DFT results

Compound & Space group & Functional & Result \\
\hline
RbGaCl3 & P21/c & r2SCAN+rVV10 & average volume per atom 30.9 Å³ per atom \\
BaPdAl & P213 & r2SCAN & CIELAB lightness L* 79; a* (CIELAB colour) -3; CIE b* 10; chroma (C*$_{ab}$) 10 \\
Cs2Li4BiSb & Pmm2 & r2SCAN+rVV10 & shortest Li–Li distance 2.77 Å; closest Li–Sb contact distance 2.79 Å; closest Li–Bi contact distance 2.85 Å; closest Cs–Li contact distance 3.65 Å \\
triclinic C$_8$H$_{15}$AlN$_4$O$_8$P$_2$ & No. 2 & r2SCAN+rVV10 shifted to the HSE06 gap & principal refractive index at 589 nm (39° from a) 1.51; principal refractive index at 589 nm (30° from b) 1.68; principal refractive index at 589 nm (60° from b) 1.69 \\
orthorhombic K$_5$CrCl$_8$ & No. 65 & r2SCAN+U+rVV10 & m$_e$* 44.00 m_e \\
monoclinic Pd$_5$Te & No. 12 & r2SCAN & DOS at E$_F$ with SOC 0.68 per eV per atom \\
monoclinic CaLa$_2$ZrAs$_4$ & No. 10 & r2SCAN+rVV10 & closest Zr–As contact distance 2.79 Å; closest Ca–As contact distance 2.93 Å; closest La–As contact distance 2.99 Å \\
cubic K$_6$YbBr$_8$ & No. 225 & r2SCAN+rVV10 & potassium 3p occupation number per atom 5.8; occupied K 3p band centre relative to the VBM -15.96 eV; ytterbium 5d occupation number per atom 1.0; occupied Yb 5d band centre relative to the VBM -5.49 eV; ytterbium 4f occupation number per atom 14; occupied Yb 4f band centre relative to the VBM -0.01 eV \\
tetragonal Ni$_4$IrCu$_4$ & No. 139 & r2SCAN & magnitude of m$_s$(Ni) with SOC 0.49 μ_B; magnitude of m$_s$(Ir) with SOC 0.48 μ_B; net spin moment with SOC 2.44 μB per formula unit \\
monoclinic Hf$_2$CuGa$_2$ & No. 12 & r2SCAN & DOS at E$_F$ with SOC 0.34 per eV per atom \\
orthorhombic C$_2$PN$_3$Cl$_4$ & No. 63 & r2SCAN+rVV10 & dE_g/dP -116 meV/GPa; calculated dE_g/d ln V 1.44 eV; calculated derivative of the smallest direct gap with respect to ln V 1.38 eV; bulk modulus (K) 12.4 GPa \\
Cs2Li2PaSe4 & C2/m & r2SCAN+rVV10 shifted to the HSE06 gap & refractive index along the c axis at 589 nm 2.13; principal refractive index at 589 nm (3° from b) 2.22; RI at 589 nm (almost normal to the bc plane) 2.23 \\